PBE0-D3(BJ)/SMD//B3LYP-D4 run on F⁻-induced Si–Ge bond scission in the SiGe model cluster SiF3-Ge(SiH3)3 in water, associative pathway, 3 additional explicit waters, etchant concentration 1 mol/L (remark: this method missed its lab check) finished: free energy of intermediate 1 (adduct) at 25 °C with respect to the separated reactants = -20.4 kJ/mol, ΔG_TS2 relative to the free reactants (Si-O bond forming, T = 25 °C) = 1.0 kJ/mol, Gibbs free energy change from the separated reactants to the second intermediate, an adduct, at 25 °C = -11.5 kJ/mol, Gibbs energy ΔG of the Si–Ge bond-breaking transition state TS3 at 25 °C referenced to infinitely separated reactants = 0.4 kJ/mol, Gibbs free energy of intermediate 3 (bond cleaved, new group on the central atom) relative to the separated reactants at 25 °C = -15.9 kJ/mol, G(INT4) − G(separated reactants), bond broken, new group on the center, 25 °C = -12.6 kJ/mol